Simulation summary

| formula | space group | system | method | remark | result |
|---|---|---|---|---|---|
| CaLaFeMoO₆ | P2₁ | - | r²SCAN+U | - | largest atomic moment 3.92 μB; magnetisation 0.29 T; lead of parallel spins over the best other order -105 meV per magnetic atom |
| AgMg2InSe4 | Pmn21 | - | DD-r²SCANH with spin-orbit coupling | - | excess of the least direct gap over the band gap by DD-r2SCANH 0.00 eV |
| pyrochlore cadmium pyroniobate | - | - | DD-r²SCANH with spin-orbit coupling | - | excess of the least direct gap over the band gap by DD-r2SCANH 0.41 eV |
| Ag₂SiSe₃ | P2₁/c | (001) slab | r2SCAN meta-GGA | - | ionization potential 5.5 eV |
| magnesium mercury cadmium selenide (MgHg₂Cd₂Se₅) | C2 | - | G0W0 with spin-orbit coupling | - | calculated band gap 1.3 eV |
| intermetallic Y₃Mg | P6₃/mmc | (303̄1) slab | r2SCAN meta-GGA | - | surface energy 1.0 J/m2 |
| Sr7Cu8RhO16 | I4/mmm | - | r²SCAN+U | - | formation energy -1.8 eV/atom |
| Nb7Ru6B8 | P6/m | (10-10) surface | r2SCAN meta-GGA | on (10−10), with the saddle 0.85 eV below the gas | barrier to splitting gaseous H2O in r2SCAN 0.00 eV |
| Sr₆CaZr(BO₃)₆ | R3̄ | - | r2SCAN meta-GGA | - | shear modulus 42 GPa; Young's modulus 104 GPa |
| Ag₂HgGeSeS₃ | Pc | - | HSE06 hybrid DFT | - | calculated least direct gap 1.35 eV; calculated band gap with spin-orbit coupling 1.33 eV |
| Sc6Ga2O | P-3m1 | (0001) surface | r²SCAN+rVV10 | - | surface energy 1.5 J/m2 |
| thallium manganese sulfide (TlMn₄S₈) | R3̄m | - | r2SCAN meta-GGA | the magnetic order is undecided | largest atomic moment 3.35 μB; magnetisation 0.49 T; size of the spin polarisation at Fermi level 100 %; lead of parallel spins over the best other order 1 meV per magnetic atom |
| titanium vanadium nitride (TiVN₂) | P4/mmm | (110) slab | the study of adsorption in HSE06+D4 (starting from r²SCAN's structures) | - | adsorption energy of H by HSE06+D4 0.37 eV; adsorption energy of OH by HSE06+D4 -0.71 eV; adsorption energy of H less that of OH by HSE06+D4 1.08 eV |
| IrAl3 | P63/mmc | (11-20) surface, slab: large | RPBE | - | adsorption energy of CO by RPBE -1.01 eV |
| Heusler Mn2VGe | Fm-3m | - | DFT (PBEsol) | - | shear modulus 121 GPa; Young's modulus 313 GPa |
| Y6CoBi2 | Imm2 | - | r²SCAN+rVV10 | - | shear modulus 35 GPa; Young's modulus 87 GPa |